{"formula": "gaseous As(iPr)3", "case": "name: triisopropylarsine", "xc": "ωB97M-V//ωB97X-D3(BJ)", "As 4p character of the vertically ionized orbital [%]": 64, "C 2p character of the vertically ionized orbital [%]": 18, "As 4s character of the vertically ionized orbital [%]": 10, "H 1s character of the vertically ionized orbital [%]": 6, "root-mean-square (RMS) radius of the orbital from which the electron is removed in vertical ionization [Å]": 1.8}